Calculations on a Ta atom (in C8H24N4O3Ta; bonded to 4 N and O, and to O of the surface) of the adsorbed product of the step O-Ta(NMe2)4* + O3 → O-Ta(NMe2)3(NMeCH2-OOOH)* (earlier: Ta(NMe2)5 binds at O-H and loses NMe2 as HNMe2) on (101) surface of α-cristobalite SiO2 with a single-silanol density of 4.9 nm⁻² (coverage = 0.61/nm2) with PBEsol ΔSCF on r2SCAN+rVV10 geometries (remark: not checked against measurements; the product may have lower forms; less sure for a transition metal in a compound) yield a core-level Ta 4f7/2 binding-energy shift (relative to Ta bonded to 5 N in gaseous Ta(NMe2)5) of 1.19 eV. Calculations on an O atom (bonded to 2 In and 1 Ga at 1.86 to 2.08 Å) in amorphous mixed oxide of indium, gallium and zinc in the atomic proportions 4:1:1 (undefected host, quenched structure no. 6) with DFT (r2SCAN) (remark: such values missed their lab check; a learned potential made the glass) yield a quadrupole coupling C_Q of ¹⁷O of 5.56 MHz and a field-gradient asymmetry η of 0.44. With hybrid DFT (HSE06), we obtain for vanadium incorporated on the aluminum sublattice in rhombohedral AlLaO3 (R-3c) (Δμi = 0 for all elements, relative to the elemental phases) (remark: a hybrid suits this metal reservoir poorly; not checked against measurements) a formation energy with Fermi level in mid gap of 1.09 eV, a most stable charge with Fermi level in mid gap of 0.00 e, a formation energy with Fermi level at valence band top (charge +2) of -3.27 eV, a formation energy with Fermi level at valence band top (charge +1) of -1.64 eV, a formation energy with Fermi level at valence band top (charge 0) of 1.09 eV and a formation energy with Fermi level at valence band top (charge -1) of 5.38 eV. With rev-vdW-DF2, we obtain for the surface reaction SiH2I2* → SiH2I* + I* on silicon-terminated tetragonal WSi2(112) precovered with 4.8 CH3/nm² (in-plane cell area 1.24 nm²) (remark: this method missed its lab check on clean surfaces' barriers; the barrier may be too high, as the path starts above the reactants' lowest state; the surface itself rearranges; the layer rearranges into a higher form than its reference, and a lower one may exist; it binds differently on the clean surface) an energy of the transition state less that on the clean surface, both relative to the gas of 1.39 eV. With r2SCAN on r2SCAN+rVV10 geometries, we obtain for a surface W atom (bonded to 10 W, and to N of the adsorbate; 0.2 Å above the adsorbate-free surface's top heavy atom; one of 3 alike) beside reacted Mo(NtBu)2(NMe2)2 (split into C10H24MoN3 (on W) and C2H6N (on W)) on bare W(110) (coverage 0.67 per nm²) (remark: other products may be lower) a Bader charge of W (ground state) of 0.41 e, a Bader charge of W (with the core hole, counting its charge) of -0.18 e and a range of the initial-state W 4f7/2 shifts over the like atoms (highest less lowest) of 0.28 eV. With r2SCAN ΔSCF on r2SCAN+rVV10 geometries, we obtain for a Si atom (in a molecule with no bond to the surface; bonded to O and 3 C) of intact adsorbed SiMe3(OMe) on hydroxylated α-Al2O3 (0001) facet with bridge-bonded OH at a surface concentration of 15.3/nm² (coverage = 0.73/nm2) (remark: not checked against measurements) a core-level Si 2p3/2 binding-energy shift (relative to Si bonded to O and 3 C in gaseous SiMe3(OMe)) of -0.55 eV, an initial-state part of the Si 2p3/2 shift (relative to Si bonded to O and 3 C in gaseous SiMe3(OMe)) of 0.22 eV and a final-state (screening) part of the Si 2p3/2 shift (relative to Si bonded to O and 3 C in gaseous SiMe3(OMe)) of -0.77 eV. With DFT (LDA), we obtain for Ba/Zr co-doped SrTiO3 perovskite (2 Ba replacing Sr and 2 Zr replacing Ti per 8 f.u.) (one SQS supercell, zero stress, Cc symmetry, apc ≤ bpc ≤ cpc) (remark: the same calculation in PBEsol on the r2SCAN+rVV10 structure missed its lab check) an optical permittivity along a of 5.72, an optical permittivity along b of 5.72 and an optical permittivity along c of 5.52. With PBEsol on HSE06 geometries, we obtain for the model's 21 O atoms bonded to four Hf in the amorphous HfO2 in a stack of amorphous HfO2 on an amorphous InGaZn4O7 substrate (remark: atoms' shifts narrowly missed their lab check; one small model of the interface) a mean initial-state O 1s binding-energy shift (relative to the mean line inside the amorphous HfO2) of 0.14 eV, a lowest initial-state O 1s binding-energy shift (relative to the mean line inside the amorphous HfO2) of -0.43 eV and a highest initial-state O 1s binding-energy shift (relative to the mean line inside the amorphous HfO2) of 0.51 eV. With hybrid DFT (HSE06), we obtain for interstitial H (charge 0; as a hydroxyl; nearest metals Ga at 2.1 Å, Ga at 2.4 Å, In at 2.7 Å, Ga at 2.7 Å and Ga at 3.3 Å) in amorphous In-Ga mixed oxide with a molar In-to-Ga ratio of 1:5 (remark: not checked against measurements; a learned potential made the glass) an energy relative to the mean of the two neighbouring charge states (positive if this form is never stable, counting only the hydride at -1) of 0.74 eV. Calculations on gaseous Sb(OH)3 (name: trihydroxoantimony) with binary-encounter-Bethe (BEB) theory on G0W0 levels//ωB97X-D3(BJ) (remark: not checked against measurements) yield a total electron-impact ionization cross section at 12 eV of 0.171 Å², a total electron-impact ionization cross section at 15 eV of 1.19 Å², a total electron-impact ionization cross section at 20 eV of 3.25 Å², a total electron-impact ionization cross section at 30 eV of 6.35 Å², a total electron-impact ionization cross section at 50 eV of 9.16 Å² and a total electron-impact ionization cross section at 70 eV of 9.97 Å². With HSE06 on r2SCAN geometries, we obtain for a Ga atom (bonded to 4 O and 1 H; to 4 O without the defect; 1.76 Å from the defect) at interstitial H (charge -1; as H on metal; nearest metals Ga at 1.7 Å, Ga at 1.8 Å, Ga at 2.6 Å, Zn at 2.7 Å and In at 3.1 Å) in amorphous mixed oxide of indium, gallium and zinc in the atomic proportions 1:4:1 (remark: such values missed their lab check; a learned potential made the glass; usually not the lowest form at this charge; the sign means little, as η is near 1) a quadrupole coupling C_Q of ⁷¹Ga of -12.2 MHz. With PBE0-D3(BJ)/SMD//B3LYP-D4, we obtain for Ti-O bond breaking by H3PO4(aq) in TiO2 modeled as a Ti(OH)3-OTi(OH)3 cluster (no additional explicit H2O molecules, 1 mol/L etchant, path in which the incoming group first binds to the metal) (remark: this method missed its lab check; the metal has fewer neighbors than in many solids, so may react far more easily than its film; the metal may hold too few waters; ωB97M-V's barriers on metals are below measured ones; forms with a further bridge, which can be much lower, were left out) a Gibbs energy barrier at 25 °C (largest rise from the reactants or any minimum reached first) of 60.8 kJ/mol and a log10 of the Eyring rate per bond in s⁻¹ (25 °C, 1 mol/L of etchant) of 2.1. Calculations on InSb (F-43m) with Si on 3.12% of the Sb sites (4.5×10²⁰ cm⁻³) (periodic array of neutral dopants, at the undoped r2SCAN+rVV10 lattice, no spin-orbit coupling) with TASK on r2SCAN geometries (remark: the same calculation in HSE06 missed its lab check) yield a rise of the absorption edge (undoped host with as many holes in rigid bands) of 0.407 eV, an optical effective mass (undoped host with as many holes in rigid bands) of 0.362 m_e and a unscreened plasma energy (undoped host with as many holes in rigid bands) of 1.31 eV. With DFT (r2SCAN), we obtain for tetragonal ZrO2:Zn,W (P42/nmc, 6.25% Zn and 6.25% W relative to all cations) (fully relaxed Zr28Zn2W2O64 supercell, one special quasi-random structure) (remark: not checked against measurements; the tetragonal cell is distorted, and is tetragonal only on average) a calculated band gap (counting any defect levels) of 3.28 eV. Calculations on beryllium diffusing by the vacancy mechanism in AlTiN2 (I41/amd) (ordered compound, not a random alloy, X_N–V_N pair (X = migrating atom)) with RPBE on r2SCAN geometries (remark: not checked against measurements) yield a solute-vacancy binding energy (positive if they attract) of 0.50 eV. With hybrid DFT (HSE06), we obtain for N on O's site next to interstitial H in alpha-quartz GeO2 (P3121) (charge +1, spin 1/2, about C1 symmetry, nucleus: Ge with 3 O at 1.71 to 1.73 Å and 1 N at 1.91 Å, 1.91 Å from the atom with the most spin, mean of 2 alike) a quadrupole coupling eQVzz/h of ⁷³Ge of -43.8 MHz, a field-gradient asymmetry η of 0.23, a net spin on the atom (in its Voronoi cell) of -0.007 electrons, a net s spin on the atom (in its PAW sphere) of -0.004 electrons, a net p spin on the atom (in its PAW sphere) of -0.012 electrons and a net d spin on the atom (in its PAW sphere) of 0.003 electrons.